crystal; symmetry; case; theory; result
alpha-quartz SiO2; P3221, no. 154; germanium–tin defect pair (Ge_Si–Sn_Si), charge 0, atom: Sn with 4 O at 1.91 to 1.92 Å, part of the defect; r²SCAN; Sn Bader charge q (ground state) 2.53 e
rutile SnO2; P42/mnm, no. 136; aluminum–vacancy defect pair (Al_Sn–V_O), charge +1, atom: Sn with 5 O at 1.97 to 2.04 Å, 2.3 Å from the defect; r²SCAN; "Sn Bader charge q (ground state) 2.48 e; shift in the QTAIM atomic charge of Sn from its value in the defect-free crystal -0.10 e"
Sn single atom on defective free-standing 1H-MoSe2 monolayer with one missing Mo atom; -; at the site where it adsorbs; r2SCAN+rVV10; "net Bader charge of Sn 0.87 e; m_Hirshfeld(Sn) 0.05 Bohr magnetons; N↑ − N↓ 2 Bohr magnetons; shortest Sn-Se distance 2.61 Å"